{"compound": "GaRh4Ti5", "space_group": "P4/mmm, no. 123", "method": "DFT (r2SCAN)", "interband ε_2 averaged over 800–2500 nm": 36}
{"compound": "LiNH3I", "space_group": "Cmc21, no. 36", "method": "r2SCAN+rVV10", "hole effective mass along [100] [m_e]": 1.2, "hole effective mass along [001] [m_e]": 3.8, "hole effective mass along b [m_e]": 11}
{"compound": "CaLa2IrO6", "space_group": "P21/c", "method": "r2SCAN shifted to the HSE06 gap", "refractive index in the long-wavelength limit": 2.31, "clamped-ion dielectric permittivity ε(∞)": 5.35, "real part of the complex refractive index at 589 nm": 1.61, "zero-frequency electronic birefringence Δn(0)": 0.122, "refractive-index anisotropy at 589 nm": 0.427, "energy at which direct absorption first reaches 1 per micrometre [eV]": 1.56}
{"compound": "Ir9LaCa2", "space_group": "R-3m, no. 166", "method": "DFT (r2SCAN)", "plasma energy [eV]": 2.74, "rms band velocity at the Fermi level [×10⁵ m/s]": 2.35, "λ × ρ_0 [×10⁻¹⁶ Ω m²]": 17.5, "minimum plasma energy ħω_p [eV]": 2.31, "maximum Drude plasma frequency [eV]": 2.94, "ρλ product along the best axis [×10⁻¹⁶ Ω m²]": 16.1}